the S_Sc defect 2.6 Å beneath the Al/Sc-terminated (111) surface of Al3Sc (S displaced from the lattice site after relaxation) was studied in rev-vdW-DF2 (remark: this method missed its lab check on pure metals), where its substitution energy of S for Sc (S referenced to gas-phase H2S minus H2, Sc to solid Sc) equals 1.42 eV and its energy of segregation from the corresponding site 4.9 Å deep to this site (negative if favorable) equals -0.84 eV. the fragmentation of ReBr into rhenium and bromine atoms in the vapor phase was studied in PBE0-D3(BJ)//ωB97X-D3(BJ) (remark: not checked against measurements; includes a large, rough spin-orbit shift; a ground state's spin is unsure), where its dissociation energy at 0 K equals 2.89 eV.